tetragonal bismuthyl bromide in P4/nmm, two-dimensional (2D) nanosheet, N = 3 layers
functional: r2SCAN+D3(BJ)
energy of cleavage: 0.32 J m-2

Mo₄Se₇S in R3m, two-dimensional (2D) nanosheet, N = 2 layers
functional: PBE+D3(BJ)
energy of cleavage: 0.57 J m-2

alpha-germanium monoselenide, two-dimensional (2D) nanosheet, N = 2 layers
functional: rev-vdW-DF2
remark: doubtful
energy of cleavage: 0.48 J m-2

SnSb₂Se₂Te₂ in R3m, two-dimensional (2D) nanosheet, 1-layer slab
functional: PET-OMat-S+D3(BJ) (machine-learned potential)
energy of cleavage: 0.47 J m-2

WNbS₄ in Cm, two-dimensional (2D) nanosheet, N = 2 layers
functional: PBE+D3(BJ)
energy of cleavage: 0.65 J m-2

MoSeTe in P63mc, sheet, 5 layers
functional: PET-OMAD-S+D3(BJ) (machine-learned potential)
energy of cleavage: 1.06 J m-2

GaTlTeS in R3m, two-dimensional (2D) nanosheet, N = 2 layers
functional: r2SCAN+SOC
remark: doubtful: it includes the strain energy of another functional's geometry
energy of cleavage: 0.03 J m-2

GaCCl in P3̄m1, two-dimensional (2D) nanosheet, N = 2 layers
functional: LDA
energy of cleavage: 0.17 J m-2

Sc₂Sb₂S₃Te₃ in Cm, two-dimensional (2D) nanosheet, 1-layer slab
functional: PBE+D3(BJ)
energy of cleavage: 0.38 J m-2

gallium(II) sulfide in R3̄m, two-dimensional (2D) nanosheet, N = 3 layers
functional: PBE+D3(BJ)
energy of cleavage: 0.31 J m-2

Sn₂SSe₃ in P2₁/m, two-dimensional (2D) nanosheet, 1-layer slab
functional: PET-OMat-S+D3(BJ) (machine-learned potential)
energy of cleavage: 0.34 J m-2

SnGeSe₂ in P2₁/m, two-dimensional (2D) nanosheet, N = 4 layers
functional: rev-vdW-DF2
energy of cleavage: 0.48 J m-2